Relaxed structures from a DFT study of these cases:
- an O vacancy with added 2 F near the interface of amorphous Al2O3 on β-Ga2O3(-201)
- an O vacancy near the interface of amorphous Al2O3 on β-Ga2O3(-201)

They can include metastable forms and reference structures, such as a clean host or a free molecule. Learned potentials proposed many of the starting structures, and made any amorphous part.

A periodic cell (Al48F2Ga60O161), relaxed in r2SCAN:
271
Lattice="10.5862 0 0 0.3246 10.5813 0 0 0 25.3893" pbc="T T T"
Al 0.464 9.937 0.029
Ga 5.971 8.68 0.125
Ga 3.679 6.658 0.218
Ga 9.879 2.257 0.346
Ga 7.83 0.143 0.418
Ga 1.689 4.237 0.443
O 3.379 4.855 0.826
O 5.449 6.94 0.788
O 7.606 9.076 1.039
O 0.984 2.674 1.09
O 0.398 5.516 1.077
O 4.765 9.95 1.104
O 9.593 0.468 1.18
O 3.882 1.91 1.238
O 6.206 4.017 1.16
O 8.387 6.131 1.164
O 6.652 1.43 1.266
O 2.611 7.691 1.286
O 10.488 8.491 1.312
O 1.85 10.428 1.315
O 8.812 3.383 1.412
Ga 6.457 5.88 2.02
Ga 4.342 3.757 2.084
Ga 2.078 1.599 2.228
Ga 1.039 7.185 2.246
Ga 8.691 8.022 2.185
Ga 3.214 9.274 2.165
Ga 5.071 0.788 2.417
Ga 7.271 2.893 2.482
Ga 9.38 4.944 2.479
Ga 10.842 10.109 2.629
O 4.941 5.305 3.128
O 2.766 3.206 3.165
O 7.122 7.356 3.157
O 3.317 0.383 3.295
O 5.504 2.522 3.331
O 9.892 6.714 3.261
O 7.665 4.634 3.359
O 2.072 6.027 3.423
O 4.289 8.187 3.415
O 1.489 8.831 3.408
O 0.629 1.074 3.488
O 9.259 9.442 3.458
O 6.455 10.252 3.51
O 8.325 1.76 3.6
O 10.521 3.926 3.569
Ga 3.784 6.494 3.948
Ga 5.988 8.531 4.015
Ga 10.009 2.261 4.146
Ga 1.66 4.354 4.065
Ga 7.794 0.096 4.158
Ga 9.744 6.888 5.132
Ga 3.185 0.527 5.15
Ga 5.371 2.65 5.187
Ga 7.553 4.771 5.207
Ga 1.373 8.959 5.248
O 4.887 0.962 5.715
O 9.258 5.211 5.728
O 0.845 7.279 5.732
O 3.06 9.439 5.75
O 7.067 3.084 5.751
O 4.217 3.846 5.929
O 1.486 4.49 5.929
O 6.404 5.973 5.93
O 3.663 6.61 5.854
O 8.596 8.061 5.949
O 5.859 8.716 5.896
O 7.676 0.26 5.997
O 2.049 1.721 5.954
O 9.861 2.394 5.993
O 10.779 10.172 5.972
Ga 4.847 5.392 6.926
Ga 1.894 6.234 6.945
Ga 4.099 8.355 6.93
Ga 0.49 1.139 6.979
Ga 8.097 2.028 7.011
Ga 2.668 3.258 6.962
Ga 10.281 4.144 6.982
Ga 7.047 7.491 6.962
Ga 9.225 9.591 6.992
Ga 6.25 10.483 6.97
O 2.531 7.775 7.945
O 9.301 0.781 8
O 6.535 1.446 8.009
O 0.906 2.9 7.986
O 8.726 3.57 8.017
O 3.104 5.027 7.969
O 0.349 5.653 8.005
O 5.279 7.132 7.963
O 7.45 9.235 8.001
O 4.716 9.893 7.98
O 1.527 0.062 8.198
O 3.709 2.194 8.186
O 5.893 4.338 8.188
O 8.082 6.418 8.213
O 10.281 8.503 8.184
Ga 3.225 0.506 8.737
Ga 5.387 2.668 8.751
Ga 7.572 4.759 8.809
Ga 9.776 6.844 8.788
Ga 1.382 8.954 8.754
Ga 0.76 3.044 9.844
Ga 2.967 5.172 9.834
Ga 5.168 7.276 9.828
Ga 9.167 0.91 9.86
Ga 7.368 9.355 9.872
O 9.096 9.759 10.333
O 0.277 1.357 10.4
O 2.465 3.488 10.37
O 4.659 5.611 10.408
O 6.867 7.673 10.409
O 3.108 0.632 10.586
O 7.999 2.121 10.622
O 5.274 2.828 10.607
O 10.194 4.235 10.637
O 1.813 6.351 10.64
O 4.004 8.464 10.586
O 1.267 9.081 10.61
O 7.456 4.876 10.681
O 9.654 6.982 10.656
O 6.247 10.569 10.718
Ga 1.389 0.277 11.572
Ga 6.401 1.61 11.618
Ga 3.466 2.463 11.647
Ga 2.467 7.877 11.638
Ga 10.099 8.733 11.648
Ga 8.657 3.64 11.669
Ga 5.671 4.547 11.677
Ga 0.25 5.774 11.676
Ga 7.88 6.623 11.71
Ga 4.635 9.989 11.651
F 8.017 0.303 12.467
O 4.591 1.284 12.632
O 1.922 1.837 12.592
O 4.104 4.004 12.631
O 8.52 8.192 12.646
O 2.909 9.615 12.65
O 10.829 10.226 12.64
O 6.324 6.032 12.707
O 6.903 3.217 12.767
O 1.292 4.706 12.843
O 9.1 5.405 12.779
O 0.673 7.524 12.772
O 5.673 8.807 12.785
O 9.718 2.586 12.855
O 3.438 6.85 12.939
Ga 9.479 0.883 13.43
Ga 0.825 3.046 13.4
Ga 2.953 5.166 13.466
Ga 5.136 7.214 13.484
Ga 7.32 9.237 13.5
F 6.28 0.356 13.738
Al 2.797 9.748 14.424
Al 4.772 1.19 14.481
Al 6.872 3.453 14.582
Al 9.143 5.494 14.61
Al 0.572 7.643 14.593
O 4.441 10.156 14.953
O 1.277 0.259 15.111
O 8.555 3.878 15.102
O 0.196 5.974 15.115
O 2.172 8.245 15.147
O 9.03 0.941 15.179
O 0.733 2.913 15.224
O 5.649 4.624 15.209
O 6.233 1.98 15.281
O 3.54 2.299 15.311
O 2.873 5.037 15.267
O 8.013 6.666 15.325
O 5.31 7.377 15.321
O 7.318 9.35 15.341
O 10.001 8.743 15.411
Al 1.893 1.709 15.969
Al 6.427 6.119 15.99
Al 4.087 3.877 16.084
Al 7.294 0.711 16.157
Al 5.558 9.031 16.178
Al 10.462 10.337 16.228
Al 9.663 2.758 16.262
Al 8.465 8.256 16.427
Al 1.377 5.16 16.456
Al 2.346 8.315 16.953
O 5.667 0.086 17.071
O 0.105 1.366 17.119
O 8.052 2.241 17.147
O 10.496 4.184 17.206
O 1.516 6.788 17.346
O 3.951 9.042 17.271
O 8.737 10.206 17.255
O 2.66 4.169 17.43
O 6.963 5.214 17.407
O 6.721 7.987 17.36
O 2.619 1.037 17.526
O 1.05 9.462 17.457
O 5.106 3.512 17.67
O 9.319 7.179 17.717
Al 4.102 0.138 17.91
Al 6.99 3.396 18.105
Al 1.097 0.44 18.28
Al 8.221 5.931 18.388
Al 3.821 4.111 18.721
Al 0.342 7.416 18.7
Al 7.812 0.545 18.828
Al 10.23 4.103 18.939
O 8.481 4.25 19.023
Al 6.627 8.253 19.127
O 6.621 1.902 19.174
O 10.721 5.743 19.569
O 2.103 7.896 19.636
O 4.366 0.436 19.663
O 4.18 5.556 19.666
O 7.488 6.794 19.741
O 4.925 8.331 19.725
O 7.551 9.623 19.701
O 9.148 0.683 19.912
O 0.477 2.863 19.865
O 10.304 8.581 19.928
O 1.174 0.171 19.951
O 3.495 2.934 20.003
Al 3.609 7.167 20.122
Al 5.212 2.058 20.281
Al 1.951 3.062 20.827
Al 4.415 9.709 20.798
Al 10.54 1.268 20.908
Al 1.235 9.102 20.852
Al 9.059 9.598 20.869
O 5.82 3.711 20.976
Al 5.035 5.29 21.344
Al 0.336 5.816 21.317
Al 7.993 6.486 21.412
O 1.672 4.651 21.679
O 4.089 6.851 21.81
O 2.917 9.423 21.773
O 9.251 5.233 21.852
O 8.649 8.027 21.934
O 10.611 10.234 21.928
O 5.396 1.465 21.98
O 1.584 1.815 21.962
O 0.909 7.319 22.012
O 6.411 6.23 22.089
O 5.545 9.31 22.09
O 9.506 2.205 22.245
O 8.148 10.543 22.323
Al 6.163 0.061 22.75
Al 5.614 3.127 22.765
O 4.296 4.4 22.773
Al 5.484 7.635 22.831
Al 8.899 3.729 22.903
Al 9.267 0.639 23.216
Al 2.656 4.753 23.178
O 7.199 3.698 23.496
Al 3.105 9.404 23.562
Al 1.743 1.713 23.685
Al 0.98 7.365 23.743
Al 8.628 8.286 23.682
O 6.919 7.957 23.999
O 3.059 0.524 24.108
O 2.066 3.4 24.159
O 2.194 6.125 24.224
O 9.867 7.035 24.249
O 4.269 8.152 24.194
O 1.529 8.947 24.27
O 0.241 1.022 24.365
O 5.277 2.412 24.412
O 9.759 4.136 24.419
O 9.415 9.723 24.408
O 6.204 10.492 24.507
O 8.262 1.667 24.681
Al 4.494 0.967 25.147
Al 6.825 2.878 25.15
Al 9.583 5.651 25.302

A periodic cell (Al48F2Ga60O161), relaxed in r2SCAN:
271
Lattice="10.5862 0 0 0.3246 10.5813 0 0 0 25.3893" pbc="T T T"
Al 0.461 9.931 0.031
Ga 5.974 8.678 0.131
Ga 3.681 6.658 0.219
Ga 9.88 2.256 0.345
Ga 7.832 0.141 0.423
Ga 1.691 4.236 0.441
O 3.381 4.856 0.822
O 5.45 6.941 0.794
O 7.606 9.075 1.044
O 0.985 2.673 1.088
O 0.397 5.514 1.075
O 4.766 9.95 1.107
O 9.594 0.468 1.181
O 3.883 1.909 1.238
O 6.207 4.017 1.159
O 8.388 6.133 1.165
O 6.655 1.431 1.267
O 2.614 7.692 1.288
O 10.492 8.492 1.313
O 1.853 10.429 1.314
O 8.817 3.387 1.41
Ga 6.464 5.883 2.023
Ga 4.347 3.762 2.083
Ga 2.083 1.602 2.228
Ga 1.043 7.188 2.247
Ga 8.697 8.025 2.189
Ga 3.217 9.277 2.169
Ga 5.075 0.792 2.419
Ga 7.276 2.898 2.481
Ga 9.388 4.947 2.478
Ga 10.849 10.115 2.63
O 4.945 5.308 3.129
O 2.771 3.21 3.16
O 7.128 7.361 3.162
O 3.324 0.387 3.299
O 5.511 2.527 3.332
O 9.9 6.72 3.26
O 7.671 4.641 3.355
O 2.079 6.032 3.423
O 4.295 8.192 3.418
O 1.497 8.838 3.41
O 0.636 1.079 3.487
O 9.267 9.45 3.459
O 6.464 10.259 3.512
O 8.333 1.767 3.598
O 10.528 3.93 3.569
Ga 3.791 6.499 3.95
Ga 5.995 8.539 4.015
Ga 10.017 2.265 4.149
Ga 1.667 4.359 4.062
Ga 7.803 0.104 4.16
Ga 9.759 6.902 5.131
Ga 3.203 0.537 5.154
Ga 5.387 2.662 5.188
Ga 7.565 4.785 5.202
Ga 1.388 8.974 5.251
O 4.904 0.974 5.72
O 7.082 3.098 5.748
O 9.271 5.224 5.723
O 0.86 7.294 5.733
O 3.076 9.45 5.755
O 2.065 1.732 5.949
O 4.23 3.858 5.924
O 1.5 4.5 5.923
O 6.416 5.988 5.928
O 3.674 6.622 5.856
O 8.615 8.086 5.937
O 5.871 8.733 5.897
O 7.698 0.281 5.999
O 9.877 2.402 5.994
O 10.801 10.19 5.982
Ga 4.86 5.404 6.924
Ga 1.913 6.249 6.942
Ga 7.064 7.516 6.948
Ga 4.113 8.372 6.938
Ga 0.516 1.152 6.989
Ga 8.118 2.043 7.011
Ga 2.684 3.268 6.958
Ga 10.3 4.155 6.974
Ga 9.245 9.61 6.993
Ga 6.268 10.504 6.976
O 9.326 0.801 8.018
O 6.558 1.468 8.013
O 0.925 2.911 7.98
O 8.742 3.585 8.008
O 3.117 5.036 7.965
O 0.369 5.667 7.991
O 5.297 7.15 7.962
O 2.55 7.789 7.958
O 7.473 9.262 7.991
O 4.736 9.907 7.994
O 1.564 0.078 8.214
O 3.723 2.203 8.185
O 5.903 4.347 8.181
O 8.106 6.456 8.183
O 10.307 8.526 8.183
Ga 3.256 0.523 8.771
Ga 5.398 2.679 8.753
Ga 7.591 4.795 8.764
Ga 9.802 6.862 8.772
Ga 1.403 8.973 8.768
Ga 0.786 3.059 9.839
Ga 2.974 5.178 9.827
Ga 5.197 7.308 9.824
Ga 9.228 0.905 9.884
Ga 7.381 9.413 9.859
O 9.118 9.762 10.342
O 0.345 1.36 10.393
O 2.487 3.494 10.375
O 4.668 5.637 10.381
O 6.888 7.735 10.408
O 3.17 0.663 10.637
O 5.255 2.81 10.609
O 10.212 4.254 10.594
O 7.502 4.94 10.61
O 1.838 6.364 10.643
O 9.698 6.992 10.633
O 4.046 8.478 10.636
O 1.293 9.108 10.628
O 5.925 0.047 10.666
O 8.061 2.068 10.741
Ga 1.389 0.296 11.63
Ga 6.433 1.666 11.639
Ga 3.532 2.455 11.634
Ga 7.908 6.596 11.637
Ga 2.471 7.894 11.65
Ga 8.677 3.691 11.68
Ga 5.64 4.651 11.687
Ga 0.273 5.763 11.658
Ga 10.109 8.727 11.662
Ga 4.696 10.01 11.651
O 2.041 1.817 12.648
O 6.823 3.552 12.634
O 4.087 4.008 12.621
O 6.302 6.177 12.646
O 10.738 10.293 12.616
F 8.13 10.415 12.559
O 9.131 5.364 12.746
O 8.623 7.994 12.705
O 2.911 9.632 12.675
O 4.825 1.216 12.751
O 9.821 2.578 12.768
O 1.305 4.7 12.843
O 0.711 7.543 12.773
O 3.442 6.868 12.949
O 5.713 8.931 12.88
Ga 9.305 0.928 13.394
Ga 0.877 3.019 13.403
F 7.594 1.73 13.511
Ga 2.954 5.176 13.473
Ga 5.12 7.297 13.475
Ga 7.418 9.027 13.536
Al 6.892 3.269 14.449
Al 2.778 9.726 14.448
Al 4.622 1.205 14.565
Al 9.127 5.461 14.574
Al 0.547 7.623 14.592
O 4.43 10.139 14.971
O 8.532 3.839 15.055
O 10.762 5.953 15.102
O 1.282 0.24 15.152
O 9.124 0.932 15.224
O 6.13 1.803 15.24
O 0.729 2.921 15.228
O 5.666 4.489 15.157
O 2.149 8.224 15.159
O 3.457 2.311 15.345
O 2.884 5.054 15.277
O 8.002 6.665 15.281
O 5.344 7.354 15.318
O 7.263 9.489 15.28
O 9.974 8.733 15.409
Al 6.435 5.999 15.864
Al 1.829 1.711 16.038
Al 4.074 3.874 16.08
Al 7.27 0.671 16.166
Al 9.633 2.721 16.217
Al 5.548 9.016 16.207
Al 10.508 10.332 16.191
Al 1.345 5.131 16.447
Al 8.464 8.29 16.481
Al 2.326 8.283 16.966
O 5.645 0.051 17.129
O 0.13 1.372 17.141
O 7.995 2.226 17.096
O 10.456 4.166 17.191
O 1.488 6.76 17.348
O 3.935 9.005 17.275
O 8.713 10.177 17.26
O 2.626 4.143 17.427
O 6.934 5.22 17.362
O 6.757 8.06 17.359
O 1.035 9.44 17.462
O 2.611 1.004 17.557
O 5.083 3.513 17.66
O 9.305 7.166 17.716
Al 4.082 0.1 17.948
Al 6.962 3.385 18.076
Al 1.083 0.409 18.3
Al 8.183 5.925 18.36
Al 3.794 4.101 18.715
Al 0.322 7.393 18.703
Al 7.784 0.525 18.838
Al 10.197 4.086 18.925
O 8.443 4.242 18.994
Al 6.619 8.26 19.127
O 6.604 1.898 19.166
O 10.7 5.723 19.566
O 2.092 7.882 19.632
O 4.349 0.426 19.692
O 4.165 5.544 19.661
O 7.465 6.785 19.727
O 4.914 8.329 19.723
O 7.536 9.619 19.73
O 9.135 0.673 19.905
O 0.452 2.857 19.868
O 10.29 8.565 19.929
O 1.16 0.15 19.969
O 3.479 2.927 20.002
Al 3.601 7.158 20.116
Al 5.2 2.051 20.286
Al 1.931 3.054 20.823
Al 4.401 9.694 20.816
Al 10.523 1.258 20.91
Al 1.22 9.08 20.861
Al 9.05 9.587 20.877
O 5.808 3.703 20.977
Al 5.024 5.282 21.341
Al 0.322 5.803 21.313
Al 7.98 6.477 21.399
O 1.661 4.643 21.677
O 9.236 5.222 21.845
O 4.082 6.845 21.804
O 2.902 9.405 21.782
O 8.636 8.014 21.932
O 10.594 10.221 21.932
O 5.392 1.46 21.985
O 1.57 1.808 21.96
O 0.897 7.309 22.008
O 6.402 6.222 22.085
O 5.534 9.3 22.102
O 9.492 2.195 22.245
O 8.139 10.532 22.332
Al 6.154 0.054 22.754
Al 5.605 3.122 22.768
O 4.288 4.396 22.774
Al 5.478 7.622 22.835
Al 8.889 3.721 22.902
Al 9.257 0.632 23.222
Al 2.646 4.746 23.175
O 7.191 3.692 23.498
Al 3.097 9.393 23.569
Al 1.738 1.705 23.683
Al 0.972 7.356 23.741
Al 8.62 8.28 23.68
O 6.912 7.948 24.003
O 3.054 0.515 24.109
O 2.062 3.392 24.157
O 2.182 6.115 24.223
O 9.859 7.029 24.246
O 4.259 8.136 24.198
O 1.52 8.937 24.272
O 0.237 1.015 24.364
O 5.27 2.406 24.415
O 9.755 4.132 24.414
O 9.409 9.715 24.413
O 6.199 10.486 24.511
O 8.259 1.663 24.682
Al 4.488 0.96 25.15
Al 6.819 2.872 25.152
Al 9.579 5.645 25.301

A periodic cell (Al48F2Ga60O161), relaxed in r2SCAN:
271
Lattice="10.5862 0 0 0.3246 10.5813 0 0 0 25.3893" pbc="T T T"
Al 0.465 9.932 0.033
Ga 5.972 8.678 0.13
Ga 3.681 6.656 0.218
Ga 9.883 2.254 0.349
Ga 7.833 0.139 0.424
Ga 1.693 4.236 0.445
O 3.383 4.854 0.823
O 5.45 6.938 0.788
O 7.606 9.073 1.042
O 0.987 2.673 1.091
O 0.399 5.513 1.076
O 4.766 9.949 1.105
O 9.595 0.468 1.185
O 3.886 1.908 1.237
O 6.209 4.013 1.158
O 8.387 6.127 1.163
O 6.656 1.429 1.265
O 2.61 7.693 1.279
O 10.49 8.49 1.311
O 1.853 10.429 1.312
O 8.814 3.382 1.408
Ga 6.463 5.877 2.016
Ga 4.348 3.756 2.079
Ga 2.083 1.598 2.226
Ga 1.042 7.185 2.24
Ga 8.695 8.02 2.185
Ga 3.215 9.274 2.162
Ga 5.075 0.788 2.417
Ga 7.277 2.891 2.481
Ga 9.384 4.941 2.478
Ga 10.845 10.111 2.631
O 4.947 5.302 3.123
O 2.772 3.205 3.156
O 7.127 7.353 3.153
O 3.322 0.383 3.292
O 5.513 2.52 3.329
O 9.897 6.712 3.255
O 7.67 4.629 3.356
O 2.079 6.029 3.408
O 4.293 8.185 3.401
O 1.494 8.832 3.403
O 0.636 1.074 3.486
O 9.264 9.441 3.457
O 6.463 10.253 3.507
O 8.332 1.759 3.598
O 10.524 3.923 3.566
Ga 3.79 6.492 3.936
Ga 1.665 4.356 4.048
Ga 5.991 8.53 3.999
Ga 10.016 2.258 4.149
Ga 7.802 0.096 4.157
Ga 3.192 0.528 5.145
Ga 9.756 6.892 5.124
Ga 5.391 2.647 5.185
Ga 7.563 4.764 5.203
Ga 1.382 8.965 5.243
O 4.896 0.962 5.71
O 9.267 5.213 5.718
O 0.856 7.283 5.723
O 3.073 9.436 5.737
O 7.083 3.079 5.76
O 3.674 6.609 5.838
O 2.055 1.723 5.938
O 4.232 3.846 5.912
O 1.502 4.501 5.905
O 6.412 5.971 5.915
O 8.611 8.067 5.935
O 5.86 8.712 5.877
O 7.69 0.268 5.997
O 9.867 2.393 5.995
O 10.79 10.18 5.967
Ga 2.68 3.262 6.934
Ga 4.856 5.392 6.91
Ga 1.91 6.231 6.926
Ga 7.054 7.493 6.933
Ga 4.113 8.355 6.915
Ga 0.502 1.142 6.986
Ga 8.118 2.023 7.035
Ga 10.291 4.146 6.962
Ga 9.238 9.601 6.989
Ga 6.26 10.487 6.954
O 0.934 2.929 7.948
O 2.553 7.767 7.928
O 9.325 0.775 8.022
O 6.545 1.445 8.014
O 8.741 3.575 8.022
O 3.123 5.024 7.951
O 0.36 5.655 7.982
O 5.287 7.128 7.951
O 7.442 9.225 7.958
O 4.732 9.892 7.974
O 1.57 0.048 8.167
O 3.718 2.199 8.167
O 5.9 4.338 8.178
O 8.083 6.425 8.188
O 10.3 8.506 8.167
Ga 3.251 0.514 8.732
Ga 5.39 2.671 8.735
Ga 1.406 8.948 8.722
Ga 7.579 4.769 8.79
Ga 9.782 6.845 8.751
Ga 0.802 3.103 9.799
Ga 3.005 5.162 9.816
Ga 5.175 7.258 9.817
Ga 7.319 9.355 9.813
Ga 9.267 0.847 9.928
O 0.403 1.393 10.261
O 9.027 9.718 10.284
O 2.506 3.489 10.373
O 4.69 5.593 10.409
O 6.862 7.677 10.409
O 3.164 0.671 10.59
O 5.285 2.812 10.603
O 10.217 4.245 10.625
O 1.844 6.345 10.586
O 9.645 6.972 10.608
O 4.031 8.455 10.593
O 1.287 9.09 10.58
O 8.087 2.033 10.73
O 7.47 4.868 10.662
O 6.232 10.574 10.666
Ga 1.394 0.309 11.523
Ga 6.422 1.609 11.572
Ga 3.52 2.438 11.643
Ga 2.463 7.871 11.615
Ga 10.107 8.707 11.561
Ga 4.649 9.988 11.643
Ga 8.688 3.66 11.675
Ga 5.7 4.56 11.701
Ga 0.285 5.772 11.659
Ga 7.905 6.62 11.675
O 10.481 10.528 12.126
O 1.984 1.807 12.622
O 4.135 3.973 12.649
O 8.578 8.184 12.643
O 2.933 9.655 12.607
O 4.776 1.197 12.694
O 6.934 3.269 12.726
O 6.329 6.086 12.697
O 0.674 7.424 12.661
O 1.328 4.674 12.825
O 9.105 5.419 12.751
O 5.723 8.902 12.836
F 7.556 0.379 12.905
O 9.74 2.621 12.885
O 3.462 6.859 12.914
Ga 9.386 0.916 13.395
Ga 0.867 3.024 13.422
Ga 2.972 5.173 13.454
Ga 5.139 7.276 13.474
Ga 7.383 9.173 13.523
F 0.863 9.396 13.849
Al 2.654 9.731 14.419
Al 4.665 1.183 14.517
Al 6.924 3.373 14.542
Al 9.173 5.547 14.58
Al 0.6 7.773 14.569
O 6.325 1.73 14.937
O 4.402 10.135 14.909
O 8.583 3.914 15.049
O 0.221 6.051 15.085
O 9.111 0.936 15.17
O 5.701 4.53 15.201
O 1.387 0.361 15.303
O 0.771 2.978 15.255
O 2.914 5.079 15.262
O 8.018 6.708 15.305
O 5.35 7.382 15.315
O 2.275 8.169 15.253
O 7.255 9.517 15.286
O 3.577 2.339 15.359
O 9.953 8.732 15.568
Al 6.455 6.076 15.911
Al 1.931 1.828 16.085
Al 4.098 3.927 16.086
Al 7.276 0.704 16.151
Al 9.659 2.801 16.24
Al 5.505 9.081 16.171
Al 10.53 10.372 16.225
Al 1.361 5.213 16.429
Al 8.457 8.297 16.511
O 5.604 0.182 17.027
O 7.943 2.333 16.977
Al 2.354 8.325 17.018
O 0.055 1.429 17.187
O 10.473 4.234 17.196
O 3.958 9.09 17.314
O 8.67 10.268 17.292
O 2.64 4.155 17.403
O 6.936 5.264 17.395
O 1.504 6.788 17.401
O 6.734 8.114 17.36
O 1.066 9.505 17.495
O 2.618 1.133 17.634
O 5.097 3.537 17.666
O 9.289 7.181 17.767
Al 4.086 0.182 17.938
Al 6.972 3.412 18.073
Al 1.078 0.488 18.313
Al 8.2 5.926 18.398
Al 3.792 4.108 18.716
Al 0.322 7.404 18.724
Al 7.78 0.505 18.879
Al 10.221 4.105 18.93
O 8.461 4.234 18.992
O 6.63 1.907 19.147
Al 6.609 8.254 19.138
O 10.696 5.736 19.588
O 2.1 7.91 19.649
O 4.389 0.438 19.688
O 4.154 5.55 19.669
O 7.452 6.781 19.749
O 4.913 8.321 19.741
O 7.529 9.607 19.753
O 9.128 0.676 19.939
O 0.467 2.868 19.867
O 10.297 8.581 19.945
O 1.159 0.181 19.979
O 3.491 2.934 20.005
Al 3.594 7.163 20.137
Al 5.226 2.063 20.283
Al 1.943 3.058 20.83
Al 4.412 9.703 20.809
Al 10.525 1.268 20.927
Al 1.231 9.11 20.86
Al 9.057 9.585 20.901
O 5.824 3.711 20.973
Al 5.025 5.284 21.344
Al 0.322 5.806 21.332
Al 7.977 6.479 21.419
O 1.664 4.646 21.685
O 4.079 6.841 21.82
O 2.913 9.423 21.781
O 9.234 5.224 21.857
O 8.644 8.013 21.945
O 10.605 10.227 21.948
O 5.415 1.467 21.981
O 1.573 1.819 21.97
O 0.903 7.309 22.019
O 6.399 6.222 22.101
O 5.537 9.305 22.103
O 9.496 2.199 22.253
O 8.146 10.528 22.344
Al 6.16 0.055 22.758
Al 5.614 3.125 22.77
O 4.29 4.387 22.768
Al 5.477 7.628 22.841
Al 8.892 3.724 22.91
Al 9.262 0.636 23.232
Al 2.653 4.75 23.18
O 7.196 3.696 23.503
Al 3.102 9.402 23.568
Al 1.742 1.712 23.692
Al 0.979 7.361 23.749
Al 8.624 8.281 23.692
O 6.915 7.952 24.005
O 3.058 0.522 24.111
O 2.067 3.397 24.163
O 2.192 6.12 24.228
O 4.263 8.146 24.2
O 9.865 7.031 24.254
O 1.526 8.943 24.273
O 0.241 1.02 24.371
O 5.275 2.408 24.414
O 9.762 4.131 24.418
O 9.415 9.717 24.42
O 6.203 10.489 24.512
O 8.263 1.662 24.683
Al 4.493 0.963 25.15
Al 6.823 2.87 25.154
Al 9.583 5.644 25.303
